Simulation summary

Q: What does HSE06 give for Ag3 Cu3 In2 Sn2 (Pm, monoclinic)?
A: The theoretical E_g is 0.00 eV.

Q: What does PBEsol give for TiCo6Ge6 (P6/mmm) (-3% uniaxial strain along [11-20])?
A: The theoretical E_g is 0.00 eV.

Task: estimate the HSE06 result for Ag2O (Fd-3m).
Answer: theoretical E_g 2.15 eV
When Ag2O (Pn-3m) is measured, the band gap is 1.2 eV (approximate value).

Task: estimate the TASK result for chalcopyrite MgGeAs2 ((100) plane strained biaxially by +2.4%, remaining dimensions unchanged).
Answer: theoretical E_g 1.63 eV

Q: What does HSE06 give for As1 Bi2 Cs1 Zn4 (P4/mmm, tetragonal)?
A: The theoretical E_g is 0.00 eV.

Q: What does HSE06 give for Al2 Bi1 O5 (C2/c, monoclinic)?
A: The theoretical E_g is 0.00 eV.

Q: What does r²SCAN give for Hg3 S6 Te2 Zn5 (P3m1, trigonal) (remark: doubtful: the gap is so narrow that the bands may be crossed or inverted)?
A: The theoretical E_g is 0.12 eV.

Task: estimate the r2SCAN+rVV10 result for Pd1 Pt5 S12 (C2/m, monoclinic).
Answer: theoretical E_g 0.83 eV

Task: estimate the r²SCAN result for Ir1 La1 Si1 (P213, cubic) (at a pressure of 0.5 GPa).
Answer: theoretical E_g 0.00 eV
Measurements on Ir1 La1 Si1 (Ir1 La1 Si1 (ZrOS) type, P213) at ambient pressure find a band gap of 0 eV (a metal, no gap).

Task: estimate the rev-vdW-DF2 result for S6 Sn1 W1 Zr1 (Cm, monoclinic).
Answer: theoretical E_g 0.00 eV

Q: What does LDA give for Co3 Ni1 Pt2 (P3m1, trigonal)?
A: The theoretical E_g is 0.00 eV.

Q: What does DD-RSH-CAM give for C4H6Cl10Sn4 (P-1, triclinic)?
A: The theoretical E_g is 5.70 eV.

Task: estimate the PBEsol+SOC result for Cu4 Ti3 (I4/mmm, tetragonal).
Answer: theoretical E_g 0.00 eV

Task: estimate the r2SCAN+D3(BJ) result for Pt1 S8 Sn1 V2 (P2/m, monoclinic).
Answer: theoretical E_g 0.00 eV

Task: estimate the HSE12s result for Ti2Nb2WRu3 (P4mm) (P4mm order with 33% unlike pairs).
Answer: theoretical E_g 0.00 eV

Q: What does HSE06 give for Ga1 K1 S2 (I-42d, tetragonal)?
A: The theoretical E_g is 3.77 eV.

Task: estimate the HSE06 result for Pb1 Pd1 S2 Te1 (C2/m, monoclinic).
Answer: theoretical E_g 0.79 eV

Q: What does HSE06 give for Ag1 As2 Cs4 Cu1 (C2/m, monoclinic)?
A: The theoretical E_g is 1.70 eV.

Task: estimate the TPSS result for Nb1 O8 Ta1 Y2 (Pnc2, orthorhombic) (at a pressure of 12 GPa).
Answer: theoretical E_g 3.31 eV

Task: estimate the HSE06 result for thortveitite-type Sc2Ge2O7 (at a pressure of 12 GPa) (remark: doubtful: two programs disagree under PBEsol).
Answer: theoretical E_g 6.71 eV

Task: estimate the HSE06 result for Mg1 O3 Si1 (Pbca, orthorhombic).
Answer: theoretical E_g 6.68 eV
Experiment gives Mg1 O3 Si1 (Pbca) a band gap of 8.8 eV (enstatite, 300 K, normal-incidence specular reflectance).

Task: estimate the HSE06+D3 result for CdTe (R-3m).
Answer: theoretical E_g 1.24 eV
Experiment gives CdTe (sphalerite, F-43m) a band gap of 1.5 eV (at Γ).

Task: estimate the rVV10 result for C6H11NSe5 (P1, triclinic) (at a pressure of 4 GPa).
Answer: theoretical E_g 1.07 eV

Task: estimate the HSE06 result for Ti4AuAl3 (P4/mmm) (on the lattice of Ti4AuIn3).
Answer: theoretical E_g 0.00 eV